DFT results

We ran r2SCAN+rVV10 on the ligand transfer F* + SiCl2(CH3)2 → Cl* + SiFCl(CH3)2, which hands Cl to a top Ga atom (originally bonded to 3 N and 3 F) on GaN(0001) with three F for every four top Ga atoms (cell area 1.40 nm²) (remark: other bonds change too; the polar slab has an unscreened field) and found that its TS Bader partial charge on the reacting Ga atom is 1.67 e, its TS Bader partial charge on the reacting F atom is -0.82 e, its TS Bader partial charge on the reacting Si atom is 2.89 e and its TS Bader partial charge on the reacting Cl atom is -0.61 e.
When the etch step NF3(g) → F (on 1 Ga) + NF2 (on 1 P) (NF3 breaking its N-F bond) on clean GaP(110) slab (cell area 1.25 nm²) is calculated with r2SCAN+rVV10, the TS Bader partial charge on the reacting Ga atom is 0.96 e, the TS Bader partial charge on the reacting P atom is -0.80 e, the TS Bader partial charge on the reacting N atom is 0.84 e and the TS Bader partial charge on the reacting F atom is -0.41 e.